Calculated properties

A neutral Ti monovacancy (V_Ti) (next to 7 Rh and 1 Ti) in Ti4Rh3 (R-3) (28-atom cell) was studied in PBEsol, where its density of states within about 0.4 eV of the Fermi energy equals 0.984 states/eV per atom. Mg6VCrO8 (P4/mmm) was studied in r2SCAN+rVV10, where its density of states within about 0.4 eV of the Fermi energy equals 0.063 states/eV per atom, its degree of spin polarisation around E_F equals 98.25 % and its max. atomic spin moment m_s equals 3.364 μ_B. Ga substituting for Si (Ga_Si) in Hf5Si3 (P6_3/mcm) (1 in 12) was studied in MS1, where its density of states within about 0.4 eV of the Fermi energy equals 0.454 states/eV per atom. TaNiGe (P-62m) was studied in HSE06, where its density of states within about 0.4 eV of the Fermi energy equals 0.441 states/eV per atom. Within r2SCAN+SOC, Ti6Ir5 (Cmmm) is found to have a density of states within about 0.4 eV of the Fermi energy of 0.817 states/eV per atom. Cd substituting for Ga in Mg6ZnGa (Amm2) (1 in 8) was studied in HSE06, where its density of states within about 0.4 eV of the Fermi energy equals 0.327 states/eV per atom. Ti6ZnAs2 (P31m) was studied in r2SCAN, where its density of states within about 0.4 eV of the Fermi energy equals 0.705 states/eV per atom. LaAc (P4/mmm) was studied in r2SCAN, where its density of states within about 0.4 eV of the Fermi energy equals 1.566 states/eV per atom, its modulus of rigidity (Hill average) equals 11.99 GPa, its Hill-averaged Young's modulus equals 30.59 GPa, its Hill-averaged Poisson ratio equals 0.276, its polycrystalline longitudinal sound velocity equals 2.295 km s⁻¹ and its aggregate shear-wave velocity V_S equals 1.277 km s⁻¹. Within HSE12s, the neutral C interstitial (C_i) in Nb2VSi2 (P4/mbm) (30-atom cell) is found to have a density of states within about 0.4 eV of the Fermi energy of 0.464 states/eV per atom. Within r2SCAN, a neutral Rh-on-Ti antisite defect (Rh_Ti) in TiIrRhGa (I-4m2) (32-atom cell) is found to have a density of states within about 0.4 eV of the Fermi energy of 0.313 states/eV per atom. Within HSE06, La2RuNi3 (R-3m) is found to have a density of states within about 0.4 eV of the Fermi energy of 0.525 states/eV per atom. Y2Fe3Al (R-3m) was studied in HSE12, where its density of states within about 0.4 eV of the Fermi energy equals 0.471 states/eV per atom, its degree of spin polarisation around E_F equals -10.58 % and its max. atomic spin moment m_s equals 3.167 μ_B. A neutral Zr monovacancy (V_Zr) (15-fold site) in Zr3InN (Cmcm) (30-atom cell) was studied in HSE06, where its density of states within about 0.4 eV of the Fermi energy equals 0.472 states/eV per atom. Within HSE06, a neutral Nb self-interstitial (Nb_i) in Nb4GaC2P (P-6m2) (32-atom cell) is found to have a density of states within about 0.4 eV of the Fermi energy of 0.274 states/eV per atom. A neutral Y monovacancy (V_Y) (next to 3 As, 1 P and 2 Se) in Y8As4PSe3 (R-3m) (32-atom cell) was studied in HISS, where its density of states within about 0.4 eV of the Fermi energy equals 0.162 states/eV per atom. Within HSEsol, a neutral Ni-on-Al antisite defect (Ni_Al) (14-fold site) in MgNi4Al8 (C2/m) (26-atom cell) is found to have a density of states within about 0.4 eV of the Fermi energy of 0.291 states/eV per atom. A neutral Ga-on-Pt antisite in FePt2Ga (I4/mmm) (32-atom cell) was studied in r2SCAN+rVV10, where its density of states within about 0.4 eV of the Fermi energy equals 0.491 states/eV per atom, its degree of spin polarisation around E_F equals -49.16 %, its net spin magnetic moment per cell equals 27.08 μ_B and its max. atomic spin moment m_s equals 3.220 μ_B. Within HISS, Ti2ZnN MAX phase is found to have a density of states within about 0.4 eV of the Fermi energy of 0.321 states/eV per atom. In substituting for Mo (In_Mo) (site 2 of 2) in TaMo3Se6Te2 (P-6m2) (16.7% In) was studied in optB88-vdW, where its density of states within about 0.4 eV of the Fermi energy equals 0.353 states/eV per atom. Within r2SCAN, La substituting for Ba (La_Ba) in BaZn2 (Imma) (1 in 8) is found to have a density of states within about 0.4 eV of the Fermi energy of 0.629 states/eV per atom. A neutral Bi-on-Au antisite in PdAuBi6 (R-3) (32-atom cell) was studied in optB88-vdW, where its density of states within about 0.4 eV of the Fermi energy equals 0.536 states/eV per atom. Within HSE06, Ba3Cu4P4 (P-3m1) is found to have a density of states within about 0.4 eV of the Fermi energy of 0.327 states/eV per atom. Within MGGAC, a neutral P-on-vanadium antisite defect (P_V) (14-fold site) in V5B2P (I4/mcm) (32-atom cell) is found to have a density of states within about 0.4 eV of the Fermi energy of 0.437 states/eV per atom. A neutral F monovacancy (V_F) in Cs2BiF6 (P-3m1) (27-atom cell) was studied in PBEsol (remark: doubtful: the average over energy may be far from the value at the Fermi level itself, and can even change the other way), where its density of states within about 0.4 eV of the Fermi energy equals 0.221 states/eV per atom.